According to MACE-MPA-0 (machine-learned potential), Ru₂PtNiAl₄ (space group P4mm) has a Hill shear modulus of 89.52 GPa, an E_VRH of 232.0 GPa, a C11 of 283.7 GPa, a C12 of 139.4 GPa, a C13 of 140.1 GPa and a C33 of 300.7 GPa.

At the MACE-MPA-0 (machine-learned potential) level, In₄GeS₃ (space group I4/mmm) shows a Hill shear modulus of 26.63 GPa, an E_VRH of 70.11 GPa, a C11 of 112.4 GPa, a C12 of 35.62 GPa, a C13 of 38.79 GPa and a C33 of 121.7 GPa.